Simulation summary

Crystal	Space group	Case	Functional	Remark	Result
Se2S	C2	-	PBE+D3(BJ)	-	mean S–neighbor distance (2 nearest neighbors) 2.272 angstrom; mean Se–neighbor distance (2 nearest neighbors) 2.353 angstrom
MnCoPdNi	Pmmm	Zn substituting for Ni, 12.5% Zn	DFT-PBE	-	DOS within ~0.4 eV of E_F 1.114 states/eV per atom; spin polarization near the Fermi level -29.57 %; net magnetic moment of the simulation cell (spin only) 47.45 μ_B; largest on-site spin moment 3.381 μ_B
ordered Cs0.25K0.75NaSe	P-43m	-	RPBE	-	directionally averaged hole effective mass (harmonic mean) 3.402 m0
ordered Ga0.25Al0.75Sb0.75As0.25	Pm	-	DFT-r2SCAN	-	volume 27.6 Å³ per atom
Ti2N2O	Cmc21	neutral N vacancy, vs. pure elements, 30 atoms/cell	SevenNet-l3i5 (machine-learned potential)	-	defect formation enthalpy ΔH_f 3.71 eV
RhBi	-	(10-10) surface slab, ~7 Å thick	DFT-PBE	-	theoretical E_g 0.00 eV
TaMoSe4	P-6m2	neutral Ta self-interstitial, vs. pure elements, 24 atoms/cell	SCAN	doubtful: it includes the strain energy of another functional's geometry	defect formation enthalpy ΔH_f 1.80 eV
AgCuAl2	Imm2	-	EAM (force field)	doubtful: it relaxed to a cell whose proportions differ from the given one's by over 8%	lowest ω_opt(Γ) (< 0 if imaginary) 99.67 cm^-1
Ni2Au3Al3	P4mm	-	DFT-PBE	-	DOS within ~0.2 eV of E_F 0.392 states/eV per atom
Ge3C	P-6m2	-	DFT-r2SCAN	-	lattice constant a 3.618 angstrom; lattice parameter c 12.31 angstrom
ordered TaW0.5Mo0.5C2	Amm2	neutral W antisite on the Ta site (site 1 of 2), vs. pure elements, 24 atoms/cell	revPBE	doubtful: it includes the strain energy of another functional's geometry	defect formation enthalpy ΔH_f -0.04 eV
Na3Sn	I4/mmm	(100) face, film 7.2 angstroms in thickness	r²SCAN+SOC	doubtful: it includes the strain energy of another functional's geometry	specific surface energy 0.36 J m-2
Cd4As2S	P3m1	(11-20) face, film 8.9 angstroms in thickness	DFT-PBE	doubtful: it includes the strain energy of another functional's geometry	specific surface energy 0.19 J m-2
beta-Zn2V2O7	C2/m	(110) surface, 10.1 Å film	DFT-PBEsol	-	IP 7.55 eV
AlSb	I-4m2	(100) face, film 5.4 angstroms in thickness	DFT-PBEsol	-	DOS within ~0.2 eV of E_F 0.328 states/eV per atom
ordered Hf0.75Zr0.25S2	P1	-	DFT-PBE	-	effective mass of electrons 0.63 m0